Computed values

* LuHfHO₃ (R3m): r2SCAN r2SCAN-calculated ε_inf 4.79